compound	symmetry	method	result	experiment
LaNbO4	P2/c	r2SCAN+rVV10	calculated density 6.00 g/cm3; E_hull (compound itself excluded from the hull) 5 meV atom⁻¹; cohesion energy 7.20 eV/atom	LaNbO4 (monoclinic, C2/c): density = 5.906 g/cm³ (powder, X-ray density, XRD unit cell)
orthorhombic Be2 Na3 P3 Zn1	Cmcm	r²SCAN	calculated density 2.52 g/cm3; E_hull (compound itself excluded from the hull) 2 meV atom⁻¹; cohesion energy 3.08 eV/atom	-
Pt4CuAu4Hg3	P3m1	r²SCAN	calculated density 18.17 g/cm3; E_hull (compound itself excluded from the hull) 159 meV atom⁻¹; cohesion energy 3.41 eV/atom; N(E_F) 0.56 per eV per atom	-
rhombohedral Al1 C1 Ti2	R-3m	r²SCAN	calculated density 4.04 g/cm3; E_hull (compound itself excluded from the hull) 80 meV atom⁻¹; cohesion energy 5.86 eV/atom; N(E_F) 0.45 per eV per atom	Al1 C1 Ti2 (P63/mmc): density = 4 g/cm³ (polycrystal, 298 K)
montroydite (HgO)	Pnma	r2SCAN+rVV10	calculated density 11.23 g/cm3; E_hull (compound itself excluded from the hull) -414 meV atom⁻¹; cohesion energy 2.24 eV/atom	density = 11.21 g/cm³ (montroydite, 298 K, X-ray density), cohesive energy = 400 kJ/mol, or 2.07 eV per atom (heats of formation)
Pb3LaMo4O15N	P1	r2SCAN+rVV10	calculated density 6.64 g/cm3; E_hull (compound itself excluded from the hull) 12 meV atom⁻¹; cohesion energy 5.65 eV/atom	-
tetragonal Al2 Ni3	I4/mmm	r²SCAN	calculated density 6.67 g/cm3; E_hull (compound itself excluded from the hull) 44 meV atom⁻¹; cohesion energy 4.77 eV/atom; N(E_F) 0.46 per eV per atom	-
orthorhombic Co2 Ge1 Zr1	Pnma	r²SCAN	calculated density 8.11 g/cm3; E_hull (compound itself excluded from the hull) 162 meV atom⁻¹; cohesion energy 5.09 eV/atom; N(E_F) 0.35 per eV per atom	-
orthorhombic C1 Sb3 Zr5	Pnma	r²SCAN	calculated density 7.04 g/cm3; E_hull (compound itself excluded from the hull) 193 meV atom⁻¹; cohesion energy 5.54 eV/atom; N(E_F) 0.39 per eV per atom	-
CsHf2Rh8Sb2	P4/mmm	r²SCAN	calculated density 10.01 g/cm3; E_hull (compound itself excluded from the hull) 37 meV atom⁻¹; cohesion energy 5.44 eV/atom; N(E_F) 0.64 per eV per atom	-
orthorhombic Ag1 Au4 Pt1	Cmcm	r2SCAN+rVV10	calculated density 17.79 g/cm3; E_hull (compound itself excluded from the hull) 40 meV atom⁻¹; cohesion energy 4.09 eV/atom; N(E_F) 0.31 per eV per atom	-
hexagonal Mg1 Na2 Pt3	P63/mmc	r²SCAN	calculated density 10.07 g/cm3; E_hull (compound itself excluded from the hull) -24 meV atom⁻¹; cohesion energy 4.03 eV/atom; N(E_F) 0.36 per eV per atom	-